DFT results

- CaPtAl (space group Pnma), r2SCAN structure, axes b < a < c: LAK + Boltzmann transport with a constant mean free path (remark: not checked against measurements) transverse orbital magnetoresistance Δρ/ρ (averaged over three axes, with field times mean free path at 100 T nm) 3.2 %, transverse orbital magnetoresistance Δρ/ρ (averaged over three axes, with field times mean free path at 1000 T nm) 74 %, longitudinal orbital magnetoresistance Δρ/ρ (averaged over three axes, with field times mean free path at 100 T nm) 1.7 %, longitudinal orbital magnetoresistance Δρ/ρ (averaged over three axes, with field times mean free path at 1000 T nm) 30 %
- supported Fe_5 cluster on a single layer of MoS2, lowest total energy among the structures sampled, no cluster-surface reaction: r2SCAN+rVV10 (remark: this method missed its lab check; rests on an intact structure that is metastable against reacting with the surface) binding energy per atom against isolated adatoms (positive if bound) 0.78 eV, energy to detach one atom as an isolated adatom 1.13 eV, energy per atom relative to the bulk metal 2.04 eV, binding energy per atom against free atoms (positive if bound) 2.84 eV, energy to split into adsorbed clusters of 3 and 2 atoms 2.20 eV